Calculated properties

trigonal K2PdF6 (P-3m1, No. 164)
functional: DD-r2SCANH
computed minimum direct band gap: 7.351 eV